Computed values

When the F(O)-V(O) complex in HZO (HfZrO4) (Pc) (polar orthorhombic phase, Hf and Zr in alternate (001) planes, charge 0, spin 1/2, on the O site with 2 Hf and 1 Zr at a mean 2.11 Å and the O site with 2 Hf and 2 Zr at a mean 2.19 Å, about C1 symmetry, nucleus: Hf with 5 O at 2.09 to 2.22 Å and 1 F at 2.19 Å, 3.21 Å from the atom with the most spin) is calculated with DD-PBE0 on HSE06 geometries, the integrated spin magnetization in the atom's Voronoi volume is 0.174 electrons.
When GeH4/graphene (freestanding) (molecular adsorption, coverage 0.77 nm⁻²) is calculated with r²SCAN+rVV10, the Bader charge on the adsorbate (net, positive for electron loss) is 0.00 e and the adsorption-induced work function change is 0.03 eV.
We ran DD-PBE0 on HSE06 geometries on the Fe(Ga)-V(N) complex in wurtzite gallium(III) nitride (charge +3, spin 5/2, about C3v symmetry, nucleus: Ga with 4 N at 1.93 to 2.08 Å, 4.41 Å from the atom with the most spin) (remark: the isotropic part lacks core polarization) and found that its Fermi contact term for ⁶⁹Ga is 9.69 MHz and its axial hyperfine coupling constant b of ⁶⁹Ga (with A∥ = a + 2b) is 2.20 MHz.
When CHOH adsorbed on W(110) is calculated with rev-vdW-DF2 (remark: some starts fell apart, so it may be short-lived), the minimum bond length from adsorbed-species carbon to surface tungsten is 2.12 Å, the minimum bond length from adsorbed-species oxygen to surface tungsten is 2.21 Å, the C-H bond length of the adsorbed species is 1.12 Å, the C-O bond length of the adsorbed species is 1.50 Å and the O-H bond length of the adsorbed species is 0.98 Å.
We ran B3LYP-D4/C-PCM with 12 explicit outer waters on Mn(HO2)3(H2O)3⁻ (aq) (octahedral, sextet, ligand bound by 2 O and 1 OH, protonated at O ×2 and coordinated O; ligand, in any protonation state: peroxide) and found that its ⟨r(Mn–O_lig)⟩ is 2.146 Å, its mean bond length from Mn to the ligand's OH is 2.268 Å, its mean Mn–O(water) bond distance is 2.260 Å, its number of hydrogen bonds donated to outer-sphere water molecules is 6 and its count of accepted hydrogen bonds from outer-sphere water is 8.
When CH2NH_ad → CH2N_ad + H_ad on δ-Ni2Si (100) (Ni-terminated, axes b < a < c) is calculated with harmonic transition-state theory on rev-vdW-DF2 (remark: this method missed its lab check on barriers), the log10(k_f/s⁻¹) at 200 °C is 1.1, the log10(k_f/s⁻¹) at 300 °C is 3.2, the log10(k_f/s⁻¹) at 400 °C is 4.7, the log10 of the backward rate constant in site⁻¹ s⁻¹ at 300 °C and unit coverages is 3.5 and the log10 γ at 300 °C, γ = reaction probability per gas-surface collision is -1.5.
When wurtzite GaN with Sc on 50% of the cation sites ((0001) film at -1% biaxial strain, one quasi-random Ga24Sc24N48 cell) is calculated with DFT-PBEsol (remark: not checked against measurements), the ε_11^S (static, ⊥ c) is 11.55 and the c-axis static dielectric constant, strain-clamped is 15.19.
We ran DFT (LDA) on lanthanum and silicon co-doped monoclinic HfO2 (P21/c) on 6.25% and 3.12% of cation sites respectively, with 1.56% of O sites vacant for charge compensation (σ = 0, single SQS configuration, Hf29La2SiO63) and found that its mean static dielectric constant at fixed strain is 18.1, its smallest principal value of ε_r^S (static) is 15.1, its middle principal static relative permittivity at fixed strain is 18.6 and its maximum principal static dielectric constant, strain-clamped is 20.6.
When anatase TiO2:Be (1 Be replacing Ti, 1 O vacancy, 16-formula-unit cell) (lowest-energy configuration found, zero stress, space group P1, axes of the ideal anatase cell with a ≤ b) is calculated with PBEsol on r²SCAN+rVV10 geometries (remark: not checked against measurements), the average Born effective charge of O along the a axis is -3.12 e, the average Z*_bb(O) is -3.02 e and the mean oxygen Born dynamical charge along c is -2.71 e.
When an O atom (neighbours In at 2.03 Å (which has 6 O), In at 2.04 Å (5 O), In at 2.19 Å (5 O)) in low-density a-InGaZnO4 (ρ = 5.53 g/cm³) (melt-quench model no. 4, without defects, 1 eV smearing, energy calibration from the experimental ZnO peak position) is calculated with LAK with a full core hole on r²SCAN geometries (remark: not checked against measurements; a learned potential made the glass), the peak absorption cross section at the oxygen K edge (1st peak out of 5) is 0.63 Mb, the O K-edge absorption cross section at the 2nd of 5 peaks is 0.62 Mb, the absolute height of the 3rd of 5 oxygen K-edge absorption peaks is 0.71 Mb, the cross section at the 4th of 5 maxima in the O K-edge XANES is 0.73 Mb and the cross section at the 5th of 5 maxima in the O K-edge XANES is 0.29 Mb.
When the surface reaction BH3_ads → BH2_ads + H_ads on single-crystal Co(0001) is calculated with RPBE//rev-vdW-DF2 (remark: not checked against measurements), the reaction energy relative to isolated adsorbed species, without coadsorbate interactions is 0.02 eV.
When a single Ru atom adsorbed on the Rh(111) surface at 1/4 ML Cl coverage is calculated with DFT-PBEsol (remark: not checked against measurements; a lower route may have been missed; the adatom is metastable, as it's lower once it enters or rearranges the surface; it may sink or react before it hops; functionals disagree on its spin; the added element's arrangement is assumed), the ΔE_hop, easy direction is 0.570 eV.
We ran LAK on r²SCAN geometries on an O atom (bonded to 3 In; 2.99 Å from the defect) at interstitial H (charge -1; as a hydroxyl; nearest metals In at 2.5 Å, In at 2.6 Å, In at 2.6 Å, In at 2.7 Å and In at 3.0 Å) in amorphous In-Zn oxide (In:Zn = 5:1) (remark: such values missed their lab check; a learned potential made the glass; it may ionize in a larger cell; metals trap two of the electrons, and in HSE06 such forms are almost never as stable as charge +1; includes a lasting rearrangement of the glass) and found that its C_Q(¹⁷O) is -3.36 MHz.
We ran B2GP-PLYP-D3(BJ)//ωB97X-D3(BJ) on the gas-phase dissociation SbOF → SbF + O (remark: not checked against measurements) and found that its bond cleavage energy at 0 K is 4.75 eV.
When the Si(In)-O(i) complex in cubic indium sesquioxide (charge +2, spin 1/2, on the In site with 6 O at a mean 2.19 Å, about C1 symmetry, nucleus: In with 6 O at 2.07 to 2.49 Å, 3.09 Å from the atom with the most spin) is calculated with hybrid DFT (HSE06) (remark: the isotropic part lacks core polarization), the smallest-magnitude principal value of the ¹¹⁵In hyperfine tensor is -21.3 MHz, the intermediate-magnitude principal value of the ¹¹⁵In hyperfine tensor is -29.3 MHz and the A(¹¹⁵In) principal value (largest in magnitude) is -29.7 MHz.
When the band of the O-H stretch of OH bonded to Al (one mode per cell) at the reacting site before the step O-H* + SiMe3(NMe2) → O-SiMe3* + HNMe2 on amorphous Al2O3 with a surface OH density of 7.2 nm⁻² (supercell cross-section 1.1 nm²) is calculated with r²SCAN+rVV10 (remark: such values missed their lab check in r2SCAN+rVV10; one small patch, and a learned potential made the glass), the ν̃_harm is 3892 1/cm, the 0→1 transition wavenumber (Morse oscillator estimate) is 3707 1/cm and the harmonic wavenumber with deuterium substituted for hydrogen is 2835 1/cm.
We ran r²SCAN-D4//ωB97X-D3(BJ) on the gas-phase dissociation SeH(SMe) → Se(SMe) + H (remark: not checked against measurements) and found that its bond cleavage energy at 0 K is 2.63 eV.
When Ta(NMe2)5 adsorbed on Ru(0001), with a quarter layer of O in hcp hollows (2×2) (molecular adsorption, coverage 0.99 nm⁻²) is calculated with r²SCAN+rVV10, the deformation energy of the substrate is 0.03 eV, the energy cost of distorting the adsorbate from its free geometry to its adsorbed geometry is 0.32 eV, the interaction energy of the deformed adsorbate and surface is -2.34 eV and the adsorption energy contribution from nonlocal vdW correlation is -1.21 eV.
When an ordered monolayer of the phosphonic acid C18H39O3P (R-PO(OH)2 → RPO3H* + ½ H2, R = octadecyl) on bare Mo(110) (3.58 molecules per nm², 1 per cell) is calculated with optB88-vdW on rev-vdW-DF2 geometries (remark: not checked against measurements), the per-molecule reaction energy ΔE_r (from the uncoated surface and gaseous reactant, ΔE_r < 0 favorable) is -4.83 eV.
When the surface reaction CH3NHCH2_ads → CH3NHCH_ads + H_ads on single-crystal Ni(111) is calculated with optB88-vdW//rev-vdW-DF2 (remark: the same calculation in rev-vdW-DF2 missed its lab check), the energy barrier for the surface reaction from the adsorbed initial state is 0.60 eV.
When gaseous AlF (name: aluminium monofluoride) is calculated with binary-encounter-Bethe (BEB) theory on Hartree-Fock orbitals with an ωB97M-V threshold (remark: not checked against measurements), the peak electron-impact total ionization cross section (TICS) is 3.94 Å² and the E(σ_max) for electron-impact ionization is 67 eV.
We ran ωB97M-V//ωB97X-D3(BJ) on the gas-phase dissociative electron attachment e⁻ + AsCl2(OEt) → AsCl2⁻ + OEt (remark: not checked against measurements; a ground state's spin is unsure; a structure keeps a stray imaginary mode) and found that its thermochemical onset at 0 K is 1.36 eV.
When S at the Σ27 (115)[1-10] symmetric tilt grain boundary in fcc Cu (substituting for Cu, 3.01 solute atoms per nm²) is calculated with DFT (r2SCAN) (remark: may depend on the cell's size; the solute changed the boundary's structure), the min. S-Cu interatomic distance, d_min is 2.32 Å, the shortest S–S interatomic distance is 2.53 Å, the Bader charge q_B of the S impurity is -0.54 e and the solute-induced expansion normal to the boundary (relative to the clean boundary) is 0.44 Å.
When the gas-phase reaction YCp2(OiPr) → YCp2 + OiPr is calculated with ωB97M(2)//PBE0-D3(BJ) (remark: not checked against measurements), the BDE_298 is 485.7 kJ/mol.